Calculated properties

| Compound | System | Functional | Remark | Result |
|---|---|---|---|---|
| pristine (110) face of NiAl | ordered monolayer of the carboxylic acid C12H24O2 (R-COOH → RCOO* + ½ H2, R = undecyl) | BEEF-vdW on rev-vdW-DF2 geometries | this kind of calculation missed its lab check | packing density with the lowest energy per molecule (out of 3.46 and 4.33) 4.33 molecules/nm² |
| pristine (10-10) face of AlN | ordered monolayer of the carboxylic acid C12H22O2 (R-COOH → RCOO* + H*, R = undec-10-enyl, H* on a surface anion) | optB88-vdW on rev-vdW-DF2 geometries | this kind of calculation missed its lab check | packing density with the lowest energy per molecule (out of 2.59, 3.24 and 4.32) 3.24 molecules/nm² |
| clean Pd(111) single-crystal surface | ordered monolayer of the amine C10H6F17N (R-NH2 → RNH2*, R = 1H,1H,2H,2H-perfluorodecyl) | rev-vdW-DF2 | this kind of calculation missed its lab check; r2SCAN+rVV10's magnetism here may be an artefact | packing density with the lowest energy per molecule (out of 2.54, 3.05 and 3.81) 2.54 molecules/nm² |
| uncoated rutile-phase GeO2(110) | ordered monolayer of the carboxylic acid C11H5F17O2 (R-COOH → RCOO* + H*, R = 1H,1H,2H,2H-perfluorodecyl, H* on a surface anion) | BEEF-vdW on rev-vdW-DF2 geometries | this kind of calculation missed its lab check; sensitive to the slab's thickness | packing density with the lowest energy per molecule (out of 2.24, 2.8 and 3.74) 2.80 molecules/nm² |
| bare tetragonal SrTiO3(001), TiO2-ended | ordered monolayer of the thiol C8H18S (R-SH → RS* + H*, R = octyl, H* on a surface anion) | BEEF-vdW on rev-vdW-DF2 geometries | this kind of calculation missed its lab check; at one density or more, protons moved, so the layer isn't quite the equation's product | packing density with the lowest energy per molecule (out of 3.3 and 4.95) 3.30 molecules/nm² |
| bare monoclinic HfO2(001) | ordered monolayer of the thiol C6HF5S (R-SH → RS* + H*, R = pentafluorophenyl, H* on a surface anion) | rev-vdW-DF2 | this kind of calculation missed its lab check; at one density or more, includes a rearrangement of the surface; at one density or more, the reference surface relaxed to a lower form | packing density with the lowest energy per molecule (out of 1.9, 2.53 and 3.79) 1.90 molecules/nm² |
| pristine (100) face of TiN | ordered monolayer of the phosphonic acid C7H9O3P (R-PO(OH)2 → RPO3H* + ½ H2, R = benzyl) | optB88-vdW on rev-vdW-DF2 geometries | this kind of calculation missed its lab check | packing density with the lowest energy per molecule (out of 3.2, 3.74 and 4.48) 3.74 molecules/nm² |
| clean Mo(110) single-crystal surface | ordered monolayer of the thiol C7H8S (R-SH → RS* + ½ H2, R = benzyl) | optB88-vdW on rev-vdW-DF2 geometries | this kind of calculation missed its lab check | packing density with the lowest energy per molecule (out of 3.58, 4.09 and 4.77) 3.58 molecules/nm² |
| clean Ni(111) single-crystal surface | ordered monolayer of the alkyne C20H38 (R-C≡CH → RCC* + ½ H2, R = octadecyl) | optB88-vdW on rev-vdW-DF2 geometries | this kind of calculation missed its lab check | packing density with the lowest energy per molecule (out of 3.85, 4.81 and 5.5) 3.85 molecules/nm² |
| clean Ag(111) single-crystal surface | ordered monolayer of the alcohol C4H10O (R-OH → RO* + ½ H2, R = butyl) | rev-vdW-DF2 | this kind of calculation missed its lab check | packing density with the lowest energy per molecule (out of 3.97, 4.63 and 5.56) 4.63 molecules/nm² |
| bare CoSi2(111), ending in a Si-Co-Si trilayer | ordered monolayer of the phosphonic acid C4H11O3P (R-PO(OH)2 → RPO3H* + ½ H2, R = butyl) | rev-vdW-DF2 | this kind of calculation missed its lab check; at one density or more, a packing that reacted further is lower, so the layer may not last; at one density or more, a proton has passed between the heads, so the equation gives their average form; at one density or more, includes a rearrangement of the surface | packing density with the lowest energy per molecule (out of 3.28 and 4.1) 4.10 molecules/nm² |
| hydroxylated rutile SnO2(110), with 4.7 terminal OH and 4.7 bridging OH per nm² | ordered monolayer of the aminosilane C14H16F17NSi (O-H* + R-SiMe2(NMe2) → O-SiMe2R* + HNMe2, R = 1H,1H,2H,2H-perfluorodecyl) | BEEF-vdW on rev-vdW-DF2 geometries | this kind of calculation missed its lab check; sensitive to the slab's thickness | packing density with the lowest energy per molecule (out of 2.33 and 3.11) 2.33 molecules/nm² |
| clean Rh(111) single-crystal surface | ordered monolayer of the alkyne C8H6 (R-C≡CH → RCC* + ½ H2, R = phenyl) | r2SCAN+rVV10 on rev-vdW-DF2 geometries | this kind of calculation missed its lab check | packing density with the lowest energy per molecule (out of 3.22, 4.02 and 4.6) 4.02 molecules/nm² |
| clean Ir(111) single-crystal surface | ordered monolayer of the alkyne C8H6 (R-C≡CH → RCC* + ½ H2, R = phenyl) | r2SCAN+rVV10 on rev-vdW-DF2 geometries | this kind of calculation missed its lab check | packing density with the lowest energy per molecule (out of 3.93, 4.49 and 5.24) 3.93 molecules/nm² |
| bare Cu(100) | ordered monolayer of the thiol C7H8S (R-SH → RS* + ½ H2, R = benzyl) | optB88-vdW on rev-vdW-DF2 geometries | this kind of calculation missed its lab check; without the metal adatoms that real thiolates bind | packing density with the lowest energy per molecule (out of 3.94, 4.51 and 5.26) 3.94 molecules/nm² |
| OH-terminated 4H-SiC(0001), one OH per outermost Si atom | ordered monolayer of the aminosilane C11H19NSi (O-H* + R-SiMe2(NMe2) → O-SiMe2R* + HNMe2, R = benzyl) | optB88-vdW on rev-vdW-DF2 geometries | this kind of calculation missed its lab check; on the hexagonally stacked one of this polytype's two terraces | packing density with the lowest energy per molecule (out of 2.04, 2.44 and 3.05) 2.04 molecules/nm² |